Formula	Space group	Case	Method	Theoretical direct band gap [eV]
BaC$_{2}$N$_{2}$Se$_{2}$	C2/c, No. 15	-	WC	3.530
HgAl$_{2}$Se$_{2}$	R$\bar{3}$m, No. 166	at the lattice parameters of HgGa$_{2}$Se$_{2}$	HSE	2.365